{"compound": "pair of neutral O and Fe atoms in vacuum", "system": "head-on impact, CM-frame energies, lowest electronic state obtained", "method": "scalar-relativistic CCSD(T)", "remark": "not checked against measurements", "distance of closest approach (at 1 eV) [Å]": 1.254, "distance of closest approach (at 3 eV) [Å]": 1.208, "distance of closest approach (at 10 eV) [Å]": 1.092, "distance of closest approach (at 30 eV) [Å]": 0.927, "distance of closest approach (at 100 eV) [Å]": 0.720, "distance of closest approach (at 300 eV) [Å]": 0.548}
{"compound": "an isolated pair of neutral Be and N atoms", "system": "lowest electronic state found, head-on collision, by centre-of-mass energy", "method": "scalar-relativistic MP2", "remark": "not checked against measurements", "distance of closest approach (at 1000 eV) [Å]": 0.1701, "distance of closest approach (at 3000 eV) [Å]": 0.0837}
{"compound": "pair of neutral N and La atoms in vacuum", "system": "head-on impact, CM-frame energies, lowest electronic state obtained", "method": "scalar-relativistic LDA", "remark": "not checked against measurements", "distance of closest approach (at 1 eV) [Å]": 1.330, "distance of closest approach (at 3 eV) [Å]": 1.299, "distance of closest approach (at 10 eV) [Å]": 1.220, "distance of closest approach (at 30 eV) [Å]": 1.092, "distance of closest approach (at 100 eV) [Å]": 0.894, "distance of closest approach (at 300 eV) [Å]": 0.672}
{"compound": "pair of neutral Li and N atoms in vacuum", "system": "head-on impact, CM-frame energies, lowest electronic state obtained", "method": "scalar-relativistic ωB97M-V", "remark": "not checked against measurements", "distance of closest approach (at 1000 eV) [Å]": 0.1459, "distance of closest approach (at 3000 eV) [Å]": 0.0683}
{"compound": "pair of neutral C and Mn atoms in vacuum", "system": "head-on impact, CM-frame energies, lowest electronic state obtained", "method": "scalar-relativistic CCSD(T)", "remark": "not checked against measurements", "distance of closest approach (at 1 eV) [Å]": 1.251, "distance of closest approach (at 3 eV) [Å]": 1.188, "distance of closest approach (at 10 eV) [Å]": 1.059, "distance of closest approach (at 30 eV) [Å]": 0.895, "distance of closest approach (at 100 eV) [Å]": 0.700, "distance of closest approach (at 300 eV) [Å]": 0.521}
{"compound": "pair of neutral Ge and Tc atoms in vacuum", "system": "head-on impact, CM-frame energies, lowest electronic state obtained", "method": "scalar-relativistic Hartree-Fock", "remark": "not checked against measurements", "distance of closest approach (at 3 eV) [Å]": 1.867, "distance of closest approach (at 10 eV) [Å]": 1.636, "distance of closest approach (at 30 eV) [Å]": 1.391, "distance of closest approach (at 100 eV) [Å]": 1.105, "distance of closest approach (at 300 eV) [Å]": 0.852, "distance of closest approach (at 1000 eV) [Å]": 0.619}
{"compound": "an isolated pair of neutral Fe and Ru atoms", "system": "lowest electronic state found, head-on collision, by centre-of-mass energy", "method": "scalar-relativistic CCSD(T)", "remark": "not checked against measurements", "distance of closest approach (at 10 eV) [Å]": 1.398, "distance of closest approach (at 30 eV) [Å]": 1.222, "distance of closest approach (at 300 eV) [Å]": 0.799, "distance of closest approach (at 1000 eV) [Å]": 0.600, "distance of closest approach (at 3000 eV) [Å]": 0.4214}
{"compound": "pair of neutral O and Mn atoms in vacuum", "system": "head-on impact, CM-frame energies, lowest electronic state obtained", "method": "scalar-relativistic CCSD(T)", "remark": "not checked against measurements", "distance of closest approach (at 1000 eV) [Å]": 0.3723, "distance of closest approach (at 3000 eV) [Å]": 0.231}
{"compound": "pair of neutral Li and V atoms in vacuum", "system": "head-on impact, CM-frame energies, lowest electronic state obtained", "method": "scalar-relativistic PBE0", "remark": "not checked against measurements", "distance of closest approach (at 1 eV) [Å]": 1.716, "distance of closest approach (at 3 eV) [Å]": 1.477, "distance of closest approach (at 10 eV) [Å]": 1.136, "distance of closest approach (at 30 eV) [Å]": 0.880, "distance of closest approach (at 100 eV) [Å]": 0.621, "distance of closest approach (at 300 eV) [Å]": 0.4175}
{"compound": "an isolated pair of neutral Fe and Se atoms", "system": "lowest electronic state found, head-on collision, by centre-of-mass energy", "method": "scalar-relativistic MP2", "remark": "not checked against measurements", "distance of closest approach (at 1 eV) [Å]": 1.681, "distance of closest approach (at 3 eV) [Å]": 1.606, "distance of closest approach (at 300 eV) [Å]": 0.786, "distance of closest approach (at 1000 eV) [Å]": 0.557}
{"compound": "isolated system of two neutral boron atoms", "system": "head-on impact, CM-frame energies, lowest electronic state obtained", "method": "scalar-relativistic CCSD(T)", "remark": "not checked against measurements", "distance of closest approach (at 1 eV) [Å]": 1.171, "distance of closest approach (at 3 eV) [Å]": 1.108, "distance of closest approach (at 10 eV) [Å]": 0.968, "distance of closest approach (at 30 eV) [Å]": 0.735, "distance of closest approach (at 100 eV) [Å]": 0.4679, "distance of closest approach (at 300 eV) [Å]": 0.2993}
{"compound": "an isolated pair of neutral V and La atoms", "system": "lowest electronic state found, head-on collision, by centre-of-mass energy", "method": "scalar-relativistic ωB97M-V", "remark": "not checked against measurements", "distance of closest approach (at 1 eV) [Å]": 1.820, "distance of closest approach (at 3 eV) [Å]": 1.723, "distance of closest approach (at 10 eV) [Å]": 1.557, "distance of closest approach (at 30 eV) [Å]": 1.352, "distance of closest approach (at 100 eV) [Å]": 1.090, "distance of closest approach (at 300 eV) [Å]": 0.856}